Crystal & Space group & System & Functional & Remark & Result & experiment \\
\hline
Sn3MgPbSe2Te3 & #38 & -1% biaxial strain parallel to (001) & r2SCAN & - & longest Sn–X distance (X = first-shell neighbor) 3.567 Å; ε⊥ (normal to the (001) plane) 0.188 % & - \\
Mg2SrP2O8 & #160 & - & SevenNet-l3i5 (machine-learned potential) & - & lowest zone-center optical phonon frequency (negative if imaginary) -215.8 1/cm & - \\
ZnHfO3 & I4/mcm & - & HSE06 & - & calculated band gap 2.15 eV & - \\
GaLuB2O6 & #148 & - & HSE06 & - & calculated band gap 6.86 eV & - \\
Zn4Si3GeO12 & P-1 & at 10 GPa & PBEsol & - & atomic volume 8.3 Å^3/atom & - \\
Zn3N2 & #12 & - & MACE-MPA-0 (machine-learned potential) & - & enthalpy of formation 0.18 eV/atom & Zn3N2 (Ia-3): formation enthalpy = -5.4 kcal/mol (298.15 K) \\
Co5Zr & #216 & - & SevenNet-l3i5 (machine-learned potential) & - & enthalpy of formation -0.13 eV/atom & - \\
Sn2SSeTe2 & #3 & - & HLE17 & - & strong-absorption onset (α = 10 μm⁻¹) 1.062 eV; reflectivity at 589 nm 52.45 %; n(589 nm) 2.812; k at 589 nm 3.021; n(193 nm) 1.308; k at 193 nm 1.772 & - \\
AuAlS2 & R3m & - & PBEsol & without LO-TO splitting & ω_max(Γ) 458 1/cm & - \\
NiCo9Ta2 & #123 & - & r2SCAN & - & enthalpy of formation -0.05 eV/atom & - \\
Ta3VO8 & I-42m & - & HSE06 & - & enthalpy of formation -2.62 eV/atom & - \\
Pt2S3Te & P-1 & - & rMS-RPBEl & doubtful: it includes the strain energy of another functional's geometry & relative energy vs. Pm ordering -13.76 meV atom⁻¹ & - \\
Pt6CaB2 & #191 & - & r²SCAN+SOC & - & atomic volume 16.3 Å^3/atom & - \\
SiH2F2 & #15 & - & GW (G₀W₀@r²SCAN) & - & calculated direct band gap 10.90 eV & - \\
Ni2UB2C & #139 & - & LDA (VWN) & - & total magnetic moment per atom 0.00 Bohr magnetons per atom & - \\
MnB2 & #191 & - & LDA & - & total magnetic moment per atom 0.00 Bohr magnetons per atom & saturation moment per atom = 0.0833 μB (AlB2 type, bulk magnetic measurements) \\